We ran rev-vdW-DF2//r²SCAN+rVV10 on the reaction Al* + Hacac(g) → Al(acac)* + H* (on O) at a top Al atom (originally bonded to 3 O) on bare amorphous Al2O3 (1.11 nm² cell) (remark: not checked against measurements; one patch of a glass that a learned potential made) and found that its ΔE_rxn for the ligand-uptake step is -2.98 eV.
When the reaction Ga* + F* + Htfac(g) → Ga(tfac)* + HF(g) (tfac = trifluoroacetylacetonate) at a top Ga atom (originally bonded to 3 F and 2 O) on fluorinated β-Ga2O3(010), with 11.6 F per nm² (1.37 nm² cell) is calculated with rev-vdW-DF2//r²SCAN+rVV10 (remark: not checked against measurements; a state may be metastable; the surface is metastable, as it has a lower form), the ΔE_rxn for the ligand-uptake step is -0.59 eV.
When the reaction Ni* + TMEDA(g) → Ni(TMEDA)* (TMEDA = tetramethylethylenediamine) at a top Ni atom (originally bonded to 5 Cl) on NiCl2(10-14) surface (cell area 1.44 nm²) is calculated with rev-vdW-DF2//r²SCAN+rVV10 (remark: not checked against measurements), the ΔE_rxn for the ligand-uptake step is -1.66 eV.
When the reaction Mg* + CH3CN(g) → Mg(CH3CN)* at a top Mg atom (originally bonded to 5 Cl) on MgCl2(10-14) surface (cell area 1.56 nm²) is calculated with rev-vdW-DF2//r²SCAN+rVV10 (remark: not checked against measurements), the ΔE_rxn for the ligand-uptake step is -0.84 eV.
When the reaction Sn(acac)* + F* + Hacac(g) → Sn(acac)2* + HF(g) at a top Sn atom (originally bonded to 6 F) on SnF4(001) surface (cell area 1.65 nm²) is calculated with rev-vdW-DF2//r²SCAN+rVV10 (remark: not checked against measurements), the ΔE_rxn for the ligand-uptake step is -0.20 eV.
When the reaction Hf(acac)3* + F* + Sn(acac)2(g) → Hf(acac)4* + SnF(acac)(g) at a top Hf atom (originally bonded to 5 F and 1 O) on amorphous HfO2 (6.7 F nm⁻²) (cell area 1.19 nm²) is calculated with r²SCAN+rVV10 (remark: not checked against measurements; a state may be metastable; crowded by its periodic images; one patch of a glass that a learned potential made; the surface is metastable, as it has a lower form), the ΔE_rxn for the ligand-uptake step is 0.03 eV.
We ran ωB97M-V//r²SCAN+rVV10 on the reaction Hf(NMe2)2* + F* + Ga(NMe2)3(g) → Hf(NMe2)3* + GaF(NMe2)2(g) at a top Hf atom (originally bonded to 6 F) on HfF4(100) (1.52 nm² cell) (remark: not checked against measurements; a state may be metastable) and found that its ΔE_rxn for the ligand-uptake step is 1.33 eV.
When the reaction ZrI* + F* + HI(g) → ZrI2* + HF(g) at a top Zr atom (originally bonded to already come out onto the surface, 6.4 Å from its site, and has 6 F) on fluorinated (-111)-oriented slab of monoclinic ZrO2 with 18.0 × 10¹⁴ fluorine atoms per cm² (surface: rebuilt, cell area: 1.33 nm²) is calculated with ωB97M-V//r²SCAN+rVV10 (remark: not checked against measurements; a state may be metastable; the surface has many rebuilt forms, and lower ones may exist; the surface is metastable, as it has a lower form), the ΔE_rxn for the ligand-uptake step is 0.41 eV.
When the reaction Al* + F* + SiCl4(g) → AlCl* + SiFCl3(g) at a top Al atom (originally bonded to 3 N and 3 F) on AlN(0001), with three F for every four top Al atoms (cell area 1.33 nm²) is calculated with rev-vdW-DF2//r²SCAN+rVV10 (remark: not checked against measurements; the polar slab has an unscreened field), the ΔE_rxn for the ligand-uptake step is -0.50 eV.
We ran RPBE//r²SCAN+rVV10 on the reaction Sc(CH3)* + F* + Al(CH3)3(g) → Sc(CH3)2* + AlF(CH3)2(g) at a top Sc atom (originally bonded to 5 F) on ScF3(100) at its fivefold site (cell area 1.62 nm²) (remark: not checked against measurements; a state may be metastable) and found that its ΔE_rxn for the ligand-uptake step is 1.04 eV.
We ran RPBE//r²SCAN+rVV10 on the reaction Si* + F* + SiCl4(g) → SiCl* + SiFCl3(g) at a top Si atom (originally bonded to 3 O and 1 F) on amorphous SiO2 (4.1 F nm⁻²) (cell area 1.45 nm²) (remark: not checked against measurements; one patch of a glass that a learned potential made) and found that its ΔE_rxn for the ligand-uptake step is 0.06 eV.
When the reaction AlCl2* + F* + HCl(g) → AlCl3* + HF(g) at the added Al atom (originally bonded to 5 F) on α-AlF3(01-12) with one added AlF3 unit (1.92 nm² cell) is calculated with ωB97M-V//r²SCAN+rVV10 (remark: not checked against measurements; a state may be metastable), the ΔE_rxn for the ligand-uptake step is 0.48 eV.